According to PET-OMAD-S (machine-learned potential), Ag₅Sn₄ in I4/mmm has a bulk elastic modulus of 73 GPa.
According to DFT-PBEsol, BaFe₂Si in P6₃/mmc has a bulk elastic modulus of 89 GPa.
At the MACE-MPA-0 (machine-learned potential) level, Pb4TaNbO9 in P3c1 shows a bulk elastic modulus of 46 GPa.
According to PET-OMat-S (machine-learned potential), BaIn₈Rh₄Ru₂Sr in P2/m has a bulk elastic modulus of 66 GPa.
According to PET-OMat-S (machine-learned potential), GeNiPtSi in P4mm has a bulk elastic modulus of 149 GPa.
According to DFT-PBEsol, CaIn₇Ir₂ in I4/mmm has a bulk elastic modulus of 77 GPa.
According to DFT-PBEsol, Fe₂Mn₃Pd in P3m1 (cell parameters taken from Mn₃Fe₂Ni) has a bulk elastic modulus of 364 GPa.
According to DFT-PBEsol, TiMnIrSn in F-43m has a bulk elastic modulus of 221 GPa.
According to SevenNet-0 (machine-learned potential), Ga₂O₄Sr in Pnma has a bulk elastic modulus of 153 GPa.
According to DFT-r2SCAN, CdHgTe₃Zn in P3m1 has a bulk elastic modulus of 43 GPa.
According to r2SCAN+rVV10, CaSnI4 in C2/m has a bulk elastic modulus of 14 GPa.
At the DFT-PBEsol level, Ag₂GeSnTe₄ in Fmm2 shows a bulk elastic modulus of 35 GPa.
According to PET-OMat-S (machine-learned potential), Cs2MgClI3 in Immm has a bulk elastic modulus of 13 GPa.
At the PET-OMAD-S (machine-learned potential) level, Al₄NbTa₂W₂ in C2/m shows a bulk elastic modulus of 166 GPa.
According to MACE-MPA-0 (machine-learned potential), Al₈Fe₄Ti in I4/mmm (P = 5 GPa) has a bulk elastic modulus of 153 GPa.
According to MACE-MPA-0 (machine-learned potential), Bi2Ge2Se7 in C2/m has a bulk elastic modulus of 11 GPa.